Simulation summary

## Y-Zr-Mo compound YZrMo4 (F-43m, #216), neutral molybdenum vacancy defect, supercell size: 24 atoms
LDA results
near-Fermi-level density of states (DOS, window half-width ≈ 0.4 eV): 1.033 states/eV per atom